ordered Hf0.5Zr0.5O2 (Pc), Ta–Sr defect pair (Ta(Hf)–Sr(Hf)), polar orthorhombic phase, Hf and Zr in alternate (001) planes, charge -1, atom: Sr with 8 O at 2.26 to 3.08 Å, part of the defect | PBEsol ΔSCF on r²SCAN geometries (remark: such values missed their lab check, which had only other elements) | Sr 3d binding energy minus that of strontium substituting for hafnium in charge state -2: 0.21 eV